Computed values

When an O atom (bonded to 3 In and 1 Zn at 2.07 to 2.18 Å) in a-InGaZnO4 (defect-free, quenched sample 2) is calculated with r2SCAN with semicore states (remark: such values missed their lab check; a learned potential made the glass), the ¹⁷O quadrupolar coupling constant C_Q is 2.09 MHz.